DFT results

Compound & Case & Functional & Remark & Segregation energy from the same sort of site in bulk NiSi (negative if bound) at the most stable site [eV] \\
\hline
S on the Ni site at the (111) twin boundary in MnP-type NiSi & with 0.88 solute atoms per square nanometre & RPBE & not checked against measurements & -1.45 \\